With DFT-PBEsol, we obtain for CrPt₆Cu (No. 225) (external pressure of 6 GPa) (remark: doubtful) an electronic DOS in a window of about ±0.2 eV centered on the Fermi energy of 1.083 states/eV per atom.
Calculations on BaNiS₃ (No. 194) with DFT-PBEsol yield an electronic DOS in a window of about ±0.2 eV centered on the Fermi energy of 0.334 states/eV per atom.
Calculations on TiPd (P4/mmm) with DFT-r2SCAN yield an electronic DOS in a window of about ±0.2 eV centered on the Fermi energy of 1.244 states/eV per atom and an average v_F of 3.678 10⁵ m/s.
Calculations on Cs₂RuCl₅Br (No. 107) (uniaxial strain ε = +1.5% along [100]) with MS-PBEl yield an electronic DOS in a window of about ±0.2 eV centered on the Fermi energy of 0.554 states/eV per atom, a spin polarization near E_F of -100 % and a maximum site-projected spin moment of 1.478 μ_B.
Calculations on Cd₆Au (No. 148) (constrained to the Cd₆Cu lattice) with DFT-r2SCAN yield an electronic DOS in a window of about ±0.2 eV centered on the Fermi energy of 0.252 states/eV per atom.
With SG4, we obtain for BaLaPd₂P₂ (No. 164) an electronic DOS in a window of about ±0.2 eV centered on the Fermi energy of 0.260 states/eV per atom.
With DFT (LDA), we obtain for PbSiGe₂ (No. 25) (under biaxial strain of -1.5% in the (001) plane) an electronic DOS in a window of about ±0.2 eV centered on the Fermi energy of 0.134 states/eV per atom.
Calculations on RhAu₈ (No. 139) with DFT-r2SCAN yield an electronic DOS in a window of about ±0.2 eV centered on the Fermi energy of 0.474 states/eV per atom.
With DFT-r2SCAN, we obtain for UPtSn (No. 189) (uniaxially strained by +1.5% along [11̄00], zero transverse strain) an electronic DOS in a window of about ±0.2 eV centered on the Fermi energy of 0.747 states/eV per atom, a spin polarization near E_F of 68.76 %, a maximum site-projected spin moment of 2.603 μ_B and a uniaxial stress σ (positive in tension) of 2.475 GPa.
With GAM, we obtain for Sc2FeSn4Ge2 (I4/mmm) (remark: doubtful) an electronic DOS in a window of about ±0.2 eV centered on the Fermi energy of 0.427 states/eV per atom.
With BEEF-vdW, we obtain for KAc₂OsSe₆ (No. 225) (remark: doubtful: the run may have ended in a false, metastable or unconverged electronic or spin state) an electronic DOS in a window of about ±0.2 eV centered on the Fermi energy of 1.111 states/eV per atom and a maximum site-projected spin moment of 0.000 μ_B.
Calculations on Mn4NiC2As (P-6m2) (+1.6% biaxial strain in the (11-20) plane, other dimensions held) with mBEEF yield an electronic DOS in a window of about ±0.2 eV centered on the Fermi energy of 0.576 states/eV per atom, a spin polarization near E_F of -41.82 % and a maximum site-projected spin moment of 2.718 μ_B.
With r2SCAN+rVV10, we obtain for Al₄BN₄As (No. 160) an electronic DOS in a window of about ±0.2 eV centered on the Fermi energy of 0.082 states/eV per atom.
Calculations on KMn₂F₇ (No. 65) with DFT-r2SCAN (remark: doubtful) yield an electronic DOS in a window of about ±0.2 eV centered on the Fermi energy of 0.072 states/eV per atom.
With DFT-r2SCAN, we obtain for MgHfNbC (No. 10) an electronic DOS in a window of about ±0.2 eV centered on the Fermi energy of 0.605 states/eV per atom, a Voigt–Reuss–Hill shear modulus of 64.54 GPa, a Young's modulus (Voigt–Reuss–Hill average) of 162.0 GPa, a ν_H of 0.255, an aggregate compressional wave velocity V_P of 5.104 km s⁻¹ and a transverse acoustic velocity v_T in polycrystalline form of 2.928 km s⁻¹.
With WC, we obtain for RhRu₇ (No. 187) (external pressure of 10 GPa) an electronic DOS in a window of about ±0.2 eV centered on the Fermi energy of 1.393 states/eV per atom.